With hybrid DFT (HSE06), we obtain for monoclinic La<sub>4</sub>Bi<sub>3</sub>Te (space group P2/c) (+1% (100) biaxial strain) a calculated bandgap of 0.00 eV.
Calculations on Lu2Pt2O7 (space group Fd-3m) with revPBE0 yield a calculated bandgap of 4.07 eV.
Calculations on monoclinic CoAl<sub>2</sub>Sn<sub>2</sub> (space group C2/m) with mBEEF yield a calculated bandgap of 0.00 eV.
With DFT (r2SCAN), we obtain for tetragonal PtNi<sub>2</sub>Ga (space group I-4m2) (at 10 gigapascals) a calculated bandgap of 0.00 eV.
With DD-r2SCANH, we obtain for tetragonal Li<sub>2</sub>BaGeO<sub>4</sub> (space group I-42m) a calculated bandgap of 7.14 eV.
With DFT (r2SCAN), we obtain for orthorhombic TaCoNi<sub>2</sub> (space group Amm2) (+3% biaxial strain in (001), no Poisson relaxation) a calculated bandgap of 0.00 eV.
With DFT-PBEsol, we obtain for orthorhombic ordered Ga<sub>0.75</sub>Al<sub>0.25</sub>P<sub>0.5</sub>As<sub>0.5</sub> (space group Fmm2) (+1% (100) biaxial strain) a calculated bandgap of 1.05 eV.
With DFT (LDA), we obtain for HgPb2ZnSeTe3 (space group Pmm2) (remark: doubtful: the gap is so narrow that the bands may be crossed or inverted) a calculated bandgap of 0.10 eV.